DFT results

antimony tritelluride (Pnma, no. 62), two-dimensional crystal, 2 layers
functional: PBE0@PBE
ionization potential (IP): 5.08 eV

Zn4SSeTe2 (P3m1, no. 156), v_Te^0 (site 1 of 2), 32-atom cell, from the pure elements
functional: PBE
formation energy: 2.72 eV

nickel ditelluride (Pa-3, no. 205), Ni_Te^0, 24-atom cell, Te-rich
functional: r²SCAN
remark: doubtful: it includes the strain energy of another functional's geometry
formation energy: 2.29 eV

GeSnSSe (11-20) (R3m, no. 160), 8.0 Å film
functional: PBEsol
electron affinity: 3.97 eV

WSeTe, two-dimensional crystal
functional: PBE
remark: doubtful
ionization potential (IP): 5.27 eV

NiSi, (001) film, about 9 Å thick, with Pt for the outermost Ni
functional: r²SCAN
density of states N(E) averaged over approximately EF ± 0.2 eV: 0.292 states/eV per atom

indium gallium zinc oxide (R3m, no. 160), v_O^0 (next to 1 Ga and 3 In), 28-atom cell
functional: HSE06@PBE
remark: doubtful
theoretical largest energy gap near the Fermi level: 1.631 eV
lab value: undoped InGaZnO4 (R-3m): band gap 3.5 eV (single crystal)

SrTiGeO5 (P2_1/c, no. 14), v_Sr^0, 32-atom cell, from the pure elements
functional: r²SCAN
remark: doubtful: it includes the strain energy of another functional's geometry
formation energy: 10.44 eV

LaYTa2O8 (P2), neutral O interstitial, 24-atom cell, from the pure elements
functional: MACE-MPA-0 (machine-learned potential)
formation energy: 1.11 eV

In2AsSb (P3m1, no. 156)
functional: PBE
a: 4.526 angstrom
c-axis lattice parameter: 7.448 angstrom

iron monoaluminide (Pm-3m, no. 221)
functional: PBEsol
magnetic moment: 0.34 μB per atom

PtPdGeSi (010) (P2_1/m, no. 11), 3.6 Å film
functional: PBEsol
vacuum work function: 4.78 eV